r2SCAN run on Mg2 Pt1 Sn1 Sr1 [I4mm, #107] finished: number of electrons in occupied 5d states per Pt atom = 9.5, occupied Pt 5d band center relative to the Fermi level = -2.94 eV, number of electrons in occupied 5s states per Sn atom = 1.7, occupied Sn 5s band center relative to the Fermi level = -7.23 eV, number of electrons in occupied 5p states per Sn atom = 4.0, occupied Sn 5p band center relative to the Fermi level = -1.91 eV